First-principles data

| crystal | case | functional | E_vac − E_CBM [eV] |
|---|---|---|---|
| α-lead(II) fluoride(0 0 1) slab | slab thickness = 11.5 Å | DFT-r2SCAN | 1.71 |